Simulation summary

MgRh2Zn2Ga2 [R-3m, No. 166] was studied in DFT-r2SCAN, where its average volume per atom equals 14.9 Å^3/atom.